DFT results

orthorhombic AlInSc2YN5 (Imm2) was studied in DFT (r2SCAN) (remark: doubtful: the cell and its end members may not have kept one structure), where its E_mix (ref. Sc3InAlN5 and Y3InAlN5, both Imm2) equals 4.766 meV per atom.